DFT results

| Compound | Space group | System | Theory | Density of states within about 0.4 eV of the Fermi level [states/eV per atom] |
|---|---|---|---|---|
| Y8P3Te4Se | R-3m, #166 | substitutional Lu on the Y site (Lu_Y) (next to 3 P and 3 Te), sublattice concentration 1/16 | r2SCAN+SOC | 0.358 |